Computed values

* Ag2FePbS4 (Fmm2): rev-vdW-DF2 density of states within about 0.4 eV of the Fermi level 0.491 states/eV per atom, largest spin moment on one atom 2.589 μB